First-principles data

According to r2SCAN+rVV10, SnICl (Pmn21) has a ΔHf of -0.9 eV atom⁻¹. According to r2SCAN, InZn2LiSe4 (Pmn21) has a ΔHf of -0.9 eV atom⁻¹.